compound & case & functional & remark & result \\
\hline
V_Si near the interface of HfO$_{2}$/SiO$_{2}$ on Si(110) & 0.6 Å into the Si from interface 4, the lower (110) face of Si against SiO2, at a site bonded to 1 O + 3 Si & HSE06 & one site in one model; one charge is only metastable; the defect moves or rebonds away from this site; includes a wider rearrangement of the stack; this method missed its lab check & 0/-1 CTL with respect to the VBM of Si 1.86 eV; (0/-1) charge transition level below the CBM of Si -0.73 eV; thermodynamic transition level ε(0/-1) relative to the valence band maximum of amorphous HfO$_{2}$ 4.44 eV; E$_{C}$ − E$_{t}$ (0/-1, a-HfO$_{2}$) 1.11 eV; thermodynamic transition level ε(0/-1) relative to the valence band maximum of amorphous SiO$_{2}$ 5.45 eV; E$_{C}$ − E$_{t}$ (0/-1, a-SiO$_{2}$) 2.02 eV \\
O vacancy with added 2 H near the interface of SiO2 on Si(001) (model 3) & 0.4 Å into the amorphous SiO2 from interface 1 & HISS & one site in one model; one charge is only metastable; the same calculation in HSE06 missed its lab check & +2/0 CTL with respect to the VBM of Si -0.43 eV \\